Calculated properties

- Ca2Ir2Ge2B (C2/m, #12): r2SCAN ħω_p (intraband, unscreened) 3.20 eV, minimum principal-axis bare plasma energy ħω_p,min 1.80 eV, lowest bulk plasmon energy 16.28 eV, absorptance averaged over the solar spectrum in the opaque limit 54 %, visible light transmittance of a 10 nm film 37 %, spectral extent of optical hyperbolicity 0.05 eV